First-principles data

According to rev-vdW-DF2, BH_ads → B_ads + H_ads on the (111) surface of molybdenum (remark: not checked against measurements) has a reaction energy E_rxn, non-interacting separate adsorbates of 0.05 eV.

At the r2SCAN+rVV10 level, the reaction [C4H6O]H* + RuO4 → [C4H6O]ORuO2(OH)* at a full inhibitor layer of butanal (bound by butanal → C4H7O* + ½ H2; 3.8 per nm²) on Ru(0001) (clean surface) (A = 1.57 nm² per cell) (remark: not checked against measurements) shows a ΔE_rxn (separated reactants → adsorbed products) of -2.44 eV.

According to HSE06-D3(BJ)//r2SCAN+rVV10, the reaction O-[C5H13O2Si]* + MoOCl4 → O-MoCl4(O[C5H13O2Si])* at a full inhibitor layer of trimethoxy(propyl)silane (bound by Si(nPr)(OMe)3 + H* → SiC5H13O2* + CH4O; 2.8 per nm²), less one molecule per cell, on amorphous SiO2 with 4.1 OH/nm² (A = 1.45 nm² per cell) (remark: not checked against measurements; one patch of a glass that a learned potential made; the slab has a lower form) has a ΔE_rxn (separated reactants → adsorbed products) of 0.09 eV.